Calculated properties

α-Al2O3 (space group R-3c), Mg on Al's site, charge -1 by r2SCAN meta-GGA → off-centre shift of magnesium relative to the lattice site 0.06 Å